First-principles data

- rhombohedral CdSeTeZn (R3m), (11-20) surface plane, 10.9 Å film: GGA-PBE E_surf 0.25 J/m2
- wurtzite magnesium selenide, (11-20) surface plane, 4.2 Å film: PW91 E_surf 0.41 J/m2
- trigonal Ge3SSeTe (P3m1), (11-20) surface plane, 4.0 Å film: r²SCAN E_surf 0.18 J/m2
- HfTiO4 (P-421m), (100) surface, 7.1 Å film: GGA-PBE E_surf 0.93 J/m2
- monoclinic CoFe3Ni2 (C2/m), (010) surface plane, 5.4 Å film: MEAM (force field) E_surf 2.13 J/m2
- tetragonal Co2InZr2 (P4/mbm), (100) surface plane, 7.1 Å film: GGA-PBEsol E_surf 1.96 J/m2
- rhombohedral Al2NP (R-3m), (11-20) surface plane, 7.8 Å film: LDA (remark: doubtful: it includes the strain energy of another functional's geometry) E_surf 1.00 J/m2
- WCr2Si6 (C222), (001) surface, 19.2 Å film: r²SCAN (remark: doubtful: it includes the strain energy of another functional's geometry) E_surf 1.95 J/m2
- TaNb2Al9 (Immm), (001) surface, 17.2 Å film: r²SCAN E_surf 2.13 J/m2
- rhombohedral AgAl3 (R-3m), (010) surface plane, 7.2 Å film: vdW-DF-C09 (remark: doubtful: it includes the strain energy of another functional's geometry) E_surf 1.26 J/m2
- trigonal Al3Pt2 (P-3m1), (0001) surface plane, 5.2 Å film: EAM (force field) E_surf 0.87 J/m2
- B2 nickel monoaluminide, (110) surface plane, 12.1 Å film: EAM (force field) E_surf 1.89 J/m2
- BCT-zinc monoxide, (100) surface plane, 11.1 Å film: GGA-PBEsol E_surf 0.68 J/m2
- CaCdS2O8 (Amm2), (010) surface, 10.4 Å film: revPBE+D3 (remark: doubtful: it includes the strain energy of another functional's geometry) E_surf 0.50 J/m2
- tetragonal Mg3O4Zn (P4/mmm), (110) surface plane, 6.4 Å film: rigid-ion Morse (force field) E_surf 1.08 J/m2
- trigonal MoN2W (P-3m1), (10-10) surface plane, 7.3 Å film: LDA (remark: doubtful: it includes the strain energy of another functional's geometry) E_surf 2.61 J/m2
- TiN (titanium(III) nitride), (110) surface plane, 4.5 Å film: r²SCAN E_surf 3.14 J/m2
- orthorhombic GeMoSi (Cmmm), (100) surface plane, 4.6 Å film: PET-MAD-S 1.6 (machine-learned potential) E_surf 1.86 J/m2
- Al3GaP4 (Cm), (010) surface, 9.6 Å film: PET-MAD-S 1.6 (machine-learned potential) E_surf 0.89 J/m2
- trigonal AuCuSn2 (P312), (11-20) surface plane, 11.0 Å film: PET-OMAD-S (machine-learned potential) E_surf 0.75 J/m2
- MgZn4O5 (C2/m), (100) surface, 8.7 Å film: SevenNet-0 (machine-learned potential) E_surf 1.64 J/m2
- tetragonal Cr2In (I4/mmm), (110) surface plane, 10.6 Å film: LDA (remark: doubtful: it includes the strain energy of another functional's geometry) E_surf 1.83 J/m2
- TiSb2 (I4/mcm), (101) surface, 10.8 Å film: LDA (remark: doubtful: it includes the strain energy of another functional's geometry) E_surf 1.22 J/m2
- α-CTa2 (P-3m1), (11-20) surface, 4.6 Å film: PET-OMAD-S (machine-learned potential) E_surf 3.49 J/m2